First-principles data

## Y15TaSi16 (Cmm2)
DFT (r2SCAN) results
crystal density: 4.81 g/cm^3
formation energy with respect to competing phases: 43 meV per atom
cohesive energy: 5.36 eV atom⁻¹
total DOS at the Fermi energy: 0.48 per eV per atom

## NiTc2U (#139)
DFT (r2SCAN) results
remark: the magnetic order is undecided
net magnetization: 0.0 μ_B/atom